DFT results

[PBE] Sc4Ir7Sn6 (Im-3m): mean atomic volume = 18.7 Å3/atom
[r²SCAN] CoB (I4_1/amd): theoretical density = 7.55 g/cc, E_coh per atom = 5.71 eV atom⁻¹, electronic DOS g(EF) = 0.379 per eV per atom [experimental value: CoB (orthorhombic, Pnma): density = 7.25 g/cm³]
[r²SCAN+U] Sr2FeWO6 (P1): net magnetic moment μ = 0.00 Bohr magnetons per atom
[r²SCAN+rVV10] K2AgBSe4 (P-1): theoretical density = 3.98 g/cc, E_coh per atom = 3.45 eV atom⁻¹
[r²SCAN+U] LiMnCrO4 (P2/m): maximum local moment m_max = 2.62 μ_B, volume magnetization μ0M = 0.00 T, lowest energy among non-FM spin configurations, referenced to FM = -3 meV per magnetic atom
[PBE] CeCo2Ge2 (I4/mmm): bulk modulus K = 116 GPa
[r²SCAN+rVV10] AlP (P-3m1): theoretical density = 2.28 g/cc, E_coh per atom = 4.15 eV atom⁻¹ [experimental value: AlP (F-43m): cohesive energy = 4.26 eV per atom; AlP (zincblende, F-43m): density = 2.38 g/cm³]
[DD-r²SCANH with spin-orbit coupling] TlAl2TeBr5 (Pm): theoretical energy gap = 4.74 eV
[r²SCAN] Hf2Ni9Be8 (R-3m): formation energy from the elements = -0.34 eV atom⁻¹
[r²SCAN] Ba2CrVO6 (Fm-3m): formation energy from the elements = -2.85 eV atom⁻¹
[r²SCAN] Ti3Fe2NiGe3 (Amm2): theoretical energy gap = 0.00 eV
[r²SCAN] Ti3Mn2Si3 (Cmcm): formation energy from the elements = -0.61 eV atom⁻¹